| compound | symmetry | functional | total (electronic + ionic) dielectric constant |
|---|---|---|---|
| Pb2SeBr2 | Pnma | r²SCAN+rVV10 | 39.5 |
| Rb2AuBi | Cmcm | r²SCAN+rVV10 | 12.2 |
| LuAuO2 | R-3m | HSE06 hybrid DFT | 10.6 |
| MoO3·H2O | Cc, monoclinic | r²SCAN+rVV10 | 10.7 |